Ti10Sn7 (P-31m) by PBEsol => enthalpy of formation -0.44 eV per atom
BaPt4Si4 (I4/m), (100) surface, 12.7 Å film by r2SCAN => work function φ 4.20 eV
monoclinic WGeAs(010) (C2/m), 9.8 Å thin film by PBEsol => surface energy γ 1.91 J/m^2
trigonal Ta₄Nb₂C₃ (P3m1), neutral Ta-on-Nb antisite (TaNb) (site 1 of 2), relative to the pure elements, supercell of 36 atoms by r2SCAN => ΔEf -0.16 eV
rhombohedral FrKCl₂(112̄0) (R3̄m), 9.3 Å thin film by r2SCAN+D3(BJ) => surface energy γ 0.28 J/m^2
orthorhombic Sr₅MgZn₂ (Fmmm), neutral Zn-on-Mg antisite (ZnMg), relative to the pure elements, supercell of 32 atoms by PBEsol => ΔEf -0.03 eV
MoNi7 (Fm-3m) by LDA => D(E) averaged from about 0.4 eV below to about 0.4 eV above EF 1.484 states/eV per atom, largest local magnetic moment (spin contribution) 0.000 Bohr magnetons
Zr6RhBi2 (P-62m), Ag substituting for Bi, 1 in 6 by r2SCAN => D(E) averaged from about 0.4 eV below to about 0.4 eV above EF 0.871 states/eV per atom